At the r2SCAN+rVV10 level, Fm-3m NaH(100) on R-3m LiCoO2(0001) shows a separation work of 0.655 J/m^2, a shortest distance across the interface of 1.82 Å and an interface dipole of 1.91 eV.
At the r2SCAN+rVV10 level, TmTl(100) on calcium titanate (010), coincidence cell 4 (remark: this method failed a lab check: work of separation) shows a separation work of 4.08 J/m^2.
According to r2SCAN+rVV10, strontium sulfide (100) on lanthanum yttrium oxide (001) has a separation work of 0.762 J/m^2, a shortest distance across the interface of 2.42 Å and an interface dipole of -0.728 eV.
At the r2SCAN+rVV10 level, cadmium tin phosphide (110) on cadmium germanium arsenide (110) shows a separation work of 1.55 J/m^2, a shortest distance across the interface of 2.33 Å and an interface dipole of 0.0768 eV.
At the r2SCAN+rVV10 level, sodium fluoride (100) on magnesium stannide (110) shows a separation work of 0.359 J/m^2, a shortest distance across the interface of 1.99 Å and an interface dipole of -2.62 eV.
At the r2SCAN+rVV10 level, magnesium iodide (0001) on hexagonal molybdenum disulfide (0001) shows a separation work of 0.225 J/m^2, a shortest distance across the interface of 3.69 Å and an interface dipole of -0.111 eV.
At the r2SCAN+rVV10 level, ε-GaSe(0001) on bismuth oxyselenide (101) shows a separation work of 0.266 J/m^2, a shortest distance across the interface of 3.37 Å and an interface dipole of -0.00366 eV.
According to r2SCAN+rVV10, germanium selenide (100) on silver orthosilicate (101) has a separation work of 0.991 J/m^2, a shortest distance across the interface of 1.92 Å and an interface dipole of -0.185 eV.
According to r2SCAN+rVV10, PdCu₃(111) on boron suboxide (10-11) (remark: this method failed a lab check: work of separation) has a separation work of 3.09 J/m^2.
At the r2SCAN+rVV10 level, tungsten trioxide (001) on barium antimonate (10-12) shows a separation work of 0.832 J/m^2, a shortest distance across the interface of 1.95 Å and an interface dipole of -0.271 eV.
At the r2SCAN+rVV10 level, vanadium aluminum carbide (0001) on lithium niobite (0001) (remark: this method failed a lab check: work of separation) shows a separation work of 0.965 J/m^2.
According to r2SCAN+rVV10, F-43m ZnTe(111)B on P63/mmc MnTe(0001) has a separation work of 0.310 J/m^2, a shortest distance across the interface of 2.66 Å and an interface dipole of 0.756 eV.
According to r2SCAN+rVV10, copper(110) on BBO(11-20) (remark: this method failed a lab check: work of separation) has a separation work of 0.794 J/m^2.
According to r2SCAN+rVV10, the sodium(110)/Hf-ended strontium hafnate (101) interface (remark: this method failed a lab check: a work of adhesion's change between two substrates) has an ideal work of separation (W_sep) of 0.820 J/m^2, a work of adhesion (capped at twice the metal surface energy) of 0.526 J/m^2 and a contact angle of 0 degrees.
At the r2SCAN+rVV10 level, Pna21 ZnCl2(100) on Immm CsS(011) shows a separation work of 0.637 J/m^2, a shortest distance across the interface of 2.32 Å and an interface dipole of 3.39 eV.
According to r2SCAN+rVV10, Pm-3m BaZrO3(100) on Fm-3m GeTe(100) has a separation work of 0.599 J/m^2, a shortest distance across the interface of 3.17 Å and an interface dipole of 0.399 eV.
According to r2SCAN+rVV10, osmium(0001) on titanium disilicide (111) (Fddd), coincidence cell 2 has a separation work of 4.21 J/m^2, a shortest distance across the interface of 2.28 Å and a ΔΦ (Os relative to TiSi₂) of 0.908 eV.
At the r2SCAN+rVV10 level, Fm-3m SrO(100) on Pm-3m Sr3BiN(100) shows a separation work of 0.803 J/m^2, a shortest distance across the interface of 2.49 Å and an interface dipole of -0.569 eV.
According to r2SCAN+rVV10, tungsten mononitride (0001) on Nb₃Au(110), coincidence cell 3 has a separation work of 5.89 J/m^2, a shortest distance across the interface of 2.65 Å and a ΔΦ (WN relative to Nb₃Au) of 1.15 eV.
At the r2SCAN+rVV10 level, magnesium oxide (100) on tetragonal hafnium oxide (001) shows a separation work of 0.632 J/m^2, a shortest distance across the interface of 2.07 Å and an interface dipole of -0.759 eV.
According to r2SCAN+rVV10, Imm2 Cu2SnTe3(010) on Fm-3m MgO(100) (remark: this method failed a lab check: work of separation) has a separation work of 0.311 J/m^2.
According to r2SCAN+rVV10, hexagonal cadmium sulfide (11-20) on calcium pyrovanadate (100), coincidence cell 2 has a separation work of 0.691 J/m^2, a shortest distance across the interface of 2.34 Å and an interface dipole of 0.596 eV.
At the r2SCAN+rVV10 level, tin dioxide (100) on AlInP₂(100) [zincblende (110)], coincidence cell 2 shows a separation work of 1.70 J/m^2, a shortest distance across the interface of 1.70 Å and an interface dipole of 0.341 eV.
According to r2SCAN+rVV10, P63/mmc Ti(0001) on P42/nmc HfO2(100), fit 4 (remark: this method failed a lab check: work of separation) has a separation work of 2.54 J/m^2.
According to r2SCAN+rVV10, Pm-3m BaMoO3(100) on Fm-3m VN(100), fit 2 has a separation work of 1.78 J/m^2, a shortest distance across the interface of 1.99 Å and a ΔΦ (BaMoO₃ relative to VN) of -0.403 eV.
At the r2SCAN+rVV10 level, sodium chloride (110) on lead sesquioxide (100) shows a separation work of 0.766 J/m^2, a shortest distance across the interface of 2.32 Å and an interface dipole of 0.0144 eV.
At the r2SCAN+rVV10 level, aluminum fluoride (01-12) on zinc thioaluminate (100) shows a separation work of 1.28 J/m^2, a shortest distance across the interface of 1.77 Å and an interface dipole of 1.33 eV.
At the r2SCAN+rVV10 level, magnesium fluoride (100) on zinc selenide (100) shows a separation work of 0.207 J/m^2, a shortest distance across the interface of 2.35 Å and an interface dipole of -0.0666 eV.
At the r2SCAN+rVV10 level, BST50(100) [perovskite (110)] on cadmium telluride (110) shows a separation work of 0.576 J/m^2, a shortest distance across the interface of 2.23 Å and an interface dipole of -0.755 eV.
According to r2SCAN+rVV10, magnesium telluride (10-10) on SrMg₂As₂(0001) has a separation work of 0.818 J/m^2, a shortest distance across the interface of 2.66 Å and an interface dipole of 1.16 eV.
According to r2SCAN+rVV10, magnesium chloride (0001) on MgPSe₃(0001) has a separation work of 0.213 J/m^2, a shortest distance across the interface of 3.84 Å and an interface dipole of -0.0248 eV.
According to r2SCAN+rVV10, Mg₂PN₃(100) on zinc hexafluorostannate (11-20) has a separation work of 1.43 J/m^2, a shortest distance across the interface of 1.86 Å and an interface dipole of -2.38 eV.